With DD-PBE0 on HSE06 geometries, we obtain for Fe in an interstitial position in alpha-alumina (space group R$\bar{3}$c, No. 167) (charge +3, spin 1/2, about Ci symmetry, nucleus: O with 4 Al at 1.85 to 1.97 Å, 3.27 Å from the atom with the most spin, mean of 2 alike) an a$_{iso}$(¹⁷O) of -1.01 MHz, an A$_{dip}$(¹⁷O) (A∥ = A$_{iso}$ + 2A_dip) of -0.40 MHz, a ¹⁷O quadrupole coupling constant of 2.54 MHz and an atomic spin population (Voronoi partitioning) of 0.000 electrons.

Calculations on a complex of a C atom occupying an O lattice site and the Ga self-interstitial in monoclinic gallium oxide (charge +3, on the Ga site with 4 O at 1.84 to 1.87 Å and the O site with 3 Ga at 1.84 to 1.94 Å, atom: O with 1 C at 1.56 Å and 3 Ga at 1.98 to 2.17 Å, 1.6 Å from the defect) with r²SCAN ΔSCF (remark: such values missed their lab check) yield a ΔE$_B$(O 1s) relative to the same site in the perfect lattice of 2.66 eV, an O 1s BE shift referenced to the mean over O sites in the pristine host of 2.78 eV, an initial-state contribution to the O 1s core-level shift relative to the same site in the perfect crystal of 3.11 eV and a core-hole screening component of the oxygen 1s XPS chemical shift vs. the same crystallographic site in the defect-free crystal of -0.45 eV.

Calculations on the gas-phase ion-pair formation e⁻ + GaHEt2 → GaEt2⁺ + H⁻ + e⁻ with ωB97M-V//ωB97X-D3(BJ) (remark: not checked against measurements) yield a 0 K thermochemical threshold energy of 8.39 eV.

With r²SCAN+rVV10, we obtain for a C atom (bonded to 3 H and Si; one of 3 alike) of intact adsorbed SiMe3(OMe) on bare NiSi(010), in the setting Pnma, whose b is the shortest axis (coverage 0.89 per nm²) (remark: the thin slab distorts; the surface is metastable, as it has a lower form) a shortest C-H bond distance of 1.09 Å, a maximum C–H bond length of 1.10 Å, a C-Si bond distance of 1.85 Å and a vertical distance above the highest heavy atom of the adsorbate-free surface of 2.7 Å.

Calculations on the gas-phase reaction Zn(tBu)2 → ZnH(tBu) + Me2C=CH2 with transition-state theory on r²SCAN-D4//PBE0-D3(BJ) (remark: not checked against measurements) yield a log10 k∞ (s⁻¹) at 200 °C of -5.2, a log10 k∞ (s⁻¹) at 300 °C of -1.9 and a log10 k∞ (s⁻¹) at 400 °C of 0.5.

With r²SCAN+rVV10, we obtain for the reaction Si-C + HCl → Si-Cl + H-C of one molecule with one Si-C bond in hydrogenated amorphous silicon carbonitride (SiCN:H) with 39% H (modelled as Si36N22C28H54) (at one 1.89 Å bond picked for a low transition state and for a low product, with the attacked Si bonded to 1 H, 1 N and 2 C, and the leaving C to 1 H and 3 Si at angles of 90°, 110° and 146° to the bond, before the molecule comes) (remark: the glass is a bond-switching model) a net atomic charge on the attacked Si (Bader) of 2.83 e and a Bader charge q(C) of the leaving atom of -2.11 e.

With PW6B95-D3(BJ)//ωB97X-D3(BJ), we obtain for the gas-phase abstraction Al(CH3)3 + CH3 → Al(CH2)(CH3)2 + CH4 (remark: the same calculation in ωB97M-V missed its lab check on activation energies) an enthalpy of activation at 298 K (doublet pathway, from separated reactants) of 35.1 kJ mol⁻¹.

Calculations on a surface O atom (bonded to 2 H and Al; donating an H bond to Cl, donating an H bond to O; 0.1 Å below the adsorbate-free surface's top heavy atom) beside reacted HfCl4 (split into Cl3Hf (on O) and Cl (with no bond to the surface)) on AlN(0001) with 0.75 ML OH and 0.25 ML H$_2$O together capping every top Al atom (coverage 1.00 per nm²) with HSE06 ΔSCF on r²SCAN+rVV10 geometries (remark: its lab check passed, but had no case like this; the slab has an unscreened polarization field; the surface is metastable, as it has a lower form; the slab's own field lowers the top's lines by roughly 0.55 eV against the substrate's; other products may be lower) yield a BE(O 1s) relative to E$_{vac}$ of the surface prior to adsorption (single-line experimental calibration) of 537.09 eV.